DFT results

* Ru(0001), with a quarter layer of O in hcp hollows (2×2), full inhibitor layer of aniline (bound by aniline → C6H6N* + ½ H2), 1.76 nm² cell, 4.0 molecules per nm²: optB88-vdW//r2SCAN+rVV10 (remark: r2SCAN+rVV10 missed its lab check on layers' densities and losses) mean reaction energy per molecule -1.07 eV, reaction energy of putting back the most weakly held molecule -1.05 eV
* a-Al2O3 (7.2 OH/nm²), full inhibitor layer of pyrrole (bound by pyrrole + OH* → C4H4N* + H2O), inhibitor coverage 2.7 nm⁻² (molecules), 1.11 nm² cell: optB88-vdW//r2SCAN+rVV10 (remark: r2SCAN+rVV10 missed its lab check on layers' densities and losses; one patch of a glass that a learned potential made; sensitive to the site; the slab has a lower form; this layer may not form) mean reaction energy per molecule 0.12 eV, reaction energy of putting back the most weakly held molecule 0.14 eV
* a-SiO2 (4.1 OH/nm²), full inhibitor layer of 1-hexyne (bound by BuCCH + H* → C6H11*), inhibitor coverage 3.4 nm⁻² (molecules), 1.45 nm² cell: HSE06-D3(BJ)//r2SCAN+rVV10 (remark: r2SCAN+rVV10 missed its lab check on layers' densities and losses; one patch of a glass that a learned potential made; the slab has a lower form; this layer may not form) mean reaction energy per molecule -1.76 eV, reaction energy of putting back the most weakly held molecule -1.60 eV
* bare Cu(111), full inhibitor layer of 1-hexyne (bound by BuCCH → C6H9* + ½ H2), 1.48 nm² cell, 6.1 molecules per nm²: rev-vdW-DF2//r2SCAN+rVV10 (remark: r2SCAN+rVV10 missed its lab check on layers' densities and losses) mean reaction energy per molecule -0.89 eV, reaction energy of putting back the most weakly held molecule -1.25 eV
* clean Mo(110), full inhibitor layer of (diethylamino)trimethylsilane (bound by SiMe3(NEt2) → C4H10N* + SiC3H9*), inhibitor coverage 1.3 nm⁻² (molecules), 1.54 nm² cell: optB88-vdW//r2SCAN+rVV10 (remark: r2SCAN+rVV10 missed its lab check on layers' densities and losses) mean reaction energy per molecule -2.38 eV, reaction energy of putting back the most weakly held molecule -2.36 eV
* β-Si3N4(0001) with 6.0 OH and 6.0 NH per nm², full inhibitor layer of (dimethylamino)trimethylsilane (bound by SiMe3(NMe2) + H* → SiC3H9* + C2H7N), 1.50 nm² cell, 2.0 molecules per nm²: HSE06-D3(BJ)//r2SCAN+rVV10 (remark: r2SCAN+rVV10 missed its lab check on layers' densities and losses; the slab has a lower form) mean reaction energy per molecule -1.14 eV, reaction energy of putting back the most weakly held molecule -1.29 eV
* bare amorphous HfO2, full inhibitor layer of aniline (bound by aniline → C6H6N* + H*), 1.19 nm² cell, 1.7 molecules per nm²: ωB97M-V//r2SCAN+rVV10 (remark: r2SCAN+rVV10 missed its lab check on layers' densities and losses; one patch of a glass that a learned potential made) mean reaction energy per molecule -2.18 eV, reaction energy of putting back the most weakly held molecule -2.48 eV
* bare TiN(100) surface, full inhibitor layer of isopropanol (bound by iPrOH → C3H7O* + ½ H2), inhibitor coverage 5.0 nm⁻² (molecules), 1.78 nm² cell: rev-vdW-DF2//r2SCAN+rVV10 (remark: r2SCAN+rVV10 missed its lab check on layers' densities and losses; its electronic state is in doubt) mean reaction energy per molecule -1.31 eV, reaction energy of putting back the most weakly held molecule -1.13 eV
* Si(100)-(2×1), with one NH2 and one H on each dimer, and every NH2 on the same side of the row, full inhibitor layer of aniline (bound by aniline → C6H6N* + H*, opening a bond of the surface), 1.18 nm² cell, 2.5 molecules per nm²: rev-vdW-DF2//r2SCAN+rVV10 (remark: r2SCAN+rVV10 missed its lab check on layers' densities and losses; this layer may not form) mean reaction energy per molecule -0.64 eV, reaction energy of putting back the most weakly held molecule -0.66 eV
* pristine C54-TiSi2(001), full inhibitor layer of bis(dimethylamino)dimethylsilane (bound by SiMe2(NMe2)2 → SiC4H12N* + C2H6N*), inhibitor coverage 1.3 nm⁻² (molecules), 1.57 nm² cell: r2SCAN+rVV10 (remark: this method missed its lab check on layers' densities and losses; the slab has a lower form) mean reaction energy per molecule -2.09 eV, reaction energy of putting back the most weakly held molecule -2.15 eV
* clean W(110), full inhibitor layer of (diethylamino)trimethylsilane (bound by SiMe3(NEt2) → SiC7H18N* + ½ H2), inhibitor coverage 2.0 nm⁻² (molecules), 1.48 nm² cell: r2SCAN+rVV10 (remark: this method missed its lab check on layers' densities and losses) mean reaction energy per molecule -1.35 eV, reaction energy of putting back the most weakly held molecule -1.24 eV
* a-Si2N2O with NH2, OH and NH surface densities of 1.7, 3.4 and 3.4 nm⁻², full inhibitor layer of (dimethylamino)trimethylsilane (bound by SiMe3(NMe2) + H* → SiC3H9* + C2H7N), inhibitor coverage 2.5 nm⁻² (molecules), 1.18 nm² cell: ωB97M-V//r2SCAN+rVV10 (remark: r2SCAN+rVV10 missed its lab check on layers' densities and losses; one patch of a glass that a learned potential made; the slab has a lower form) mean reaction energy per molecule -0.83 eV, reaction energy of putting back the most weakly held molecule -0.65 eV
* Cu2O(100) with a bridging OH density of 5.6 nm⁻², as a model of the native oxide on Cu, full inhibitor layer of acetic acid (bound by AcOH + OH* → C2H3O2* + H2O), inhibitor coverage 5.6 nm⁻² (molecules), 1.43 nm² cell: optB88-vdW//r2SCAN+rVV10 (remark: r2SCAN+rVV10 missed its lab check on layers' densities and losses) mean reaction energy per molecule -0.26 eV, reaction energy of putting back the most weakly held molecule -0.14 eV
* clean CoSi2(111) surface with Si-Co-Si trilayer termination, full inhibitor layer of (dimethylamino)trimethylsilane (bound by SiMe3(NMe2) → SiC5H14N* + H*), inhibitor coverage 2.7 nm⁻² (molecules), 1.10 nm² cell: optB88-vdW//r2SCAN+rVV10 (remark: r2SCAN+rVV10 missed its lab check on layers' densities and losses) mean reaction energy per molecule -0.82 eV, reaction energy of putting back the most weakly held molecule -0.75 eV
* hydroxylated m-ZrO2(-111) surface (4.5 bridging OH/nm²), full inhibitor layer of butanethiol (bound by BuSH + OH* → C4H9S* + H2O), inhibitor coverage 3.0 nm⁻² (molecules), 1.33 nm² cell: optB88-vdW//r2SCAN+rVV10 (remark: r2SCAN+rVV10 missed its lab check on layers' densities and losses) mean reaction energy per molecule -0.34 eV, reaction energy of putting back the most weakly held molecule -0.17 eV
* amorphous WO3 with 4.1 OH/nm² (model of the native oxide on W), full inhibitor layer of pyridine (bound by pyridine + H* → C5H6N*), inhibitor coverage 1.4 nm⁻² (molecules), 1.46 nm² cell: rev-vdW-DF2//r2SCAN+rVV10 (remark: r2SCAN+rVV10 missed its lab check on layers' densities and losses; one more molecule would fit; one patch of a glass that a learned potential made; this layer may not form) mean reaction energy per molecule -1.16 eV, reaction energy of putting back the most weakly held molecule -1.03 eV